r2SCAN+D3(BJ) run on triclinic Mo2RuSe4 in P-1, #2, point defect Te_Se (site 4 of 4), sublattice concentration 1/16 finished: substitutional energy = 0.7 eV
r2SCAN run on tetragonal ZrMoAl6 in P4/mmm, #123, point defect Y_Zr, sublattice concentration 1/4 finished: substitutional energy = 1.1 eV
r2SCAN+D3(BJ) run on orthorhombic In2Ga3As4Sb in F222, #22, point defect Hg_In, sublattice concentration 1/6 (remark: doubtful: it includes the strain energy of another functional's geometry) finished: substitutional energy = 0.9 eV
OFR2 run on cubic Fe3Ge in Fm-3m, #225, point defect Ni_Ge, sublattice concentration 1/8 (remark: doubtful: it includes the strain energy of another functional's geometry) finished: substitutional energy = 0.8 eV
HSE06 run on monoclinic Hf2Zr2Al2C5 in Cm, #8, point defect Si_Al (4-fold site), sublattice concentration 1/6 (remark: doubtful: it includes the strain energy of another functional's geometry) finished: substitutional energy = 0.0 eV
r2SCAN+rVV10 run on Pd2Sn4Sb in R-3m, Co substituting for Pd, 1 in 8 (remark: doubtful) finished: substitutional energy = 1.2 eV
optB88-vdW run on orthorhombic Ni5CuGe2 in Pbam, #55, point defect Bi_Ge, sublattice concentration 1/8 (remark: doubtful: it includes the strain energy of another functional's geometry) finished: substitutional energy = 2.3 eV
r2SCAN+SOC run on tetragonal Zr4NiCu in I422, #97, point defect Nb_Zr, sublattice concentration 1/16 (remark: doubtful: it includes the strain energy of another functional's geometry) finished: substitutional energy = 0.4 eV